formula	functional	remark	log10 of the desorption rate constant in s⁻¹ at 200 °C	log10 of the desorption rate constant in s⁻¹ at 300 °C	log10 of the desorption rate constant in s⁻¹ at 400 °C
Si-terminated TiSi(210) (lattice constants b < c < a) with adsorbed SiBrI₃	detailed balance with unit sticking on r²SCAN+rVV10//rev-vdW-DF2	the same calculation in rev-vdW-DF2 missed its lab check on binding energies; an adsorbate has partly split; some starts fell apart, so it may be short-lived	-5.9	-2.0	0.7
CH₃CH(CH₃)NCCHNC(CH₃)CH₃ adsorbate on the Co/Si-terminated CoSi(100) facet	detailed balance with unit sticking on r²SCAN+rVV10//rev-vdW-DF2	the same calculation in rev-vdW-DF2 missed its lab check on binding energies; the slab's lower magnetic state isn't used	-21.1	-13.6	-8.4